First-principles data

## uncovered monoclinic ZrO2 (-111), etch step *ZrF + HF(g) → *ZrF-F + H (on 1 O) (HF splitting its H-F bond; once the site has reacted with 1 HF), 1.33 nm² cell
r2SCAN+rVV10 results
remark: the saddle covers only a later part of the step
Zr-F separation at the saddle point (bond formed in the reaction): 2.77 Å
F-H separation at the saddle point (bond broken in the reaction): 1.92 Å
lower limit of the imaginary vibrational frequency at the transition state: 89 cm^-1

## β-Si3N4(0001) with 6.0 NH2 and 6.0 NH per nm², etch step (*N)2(*NH)ZrF + HF(g) → (*N)2ZrF2···*NH2 (HF adding across the Zr-N back bond (to *NH); Zr in place of the reacting Si atom; the site also has a dative bond to *NH), 1.50 nm² cell
r2SCAN+rVV10 results
Zr-F distance at the transition state (a bond that the reaction forms): 2.76 Å
N-H distance at the transition state (a bond that the reaction forms): 2.08 Å
scissile F–H bond length in the transition structure: 0.94 Å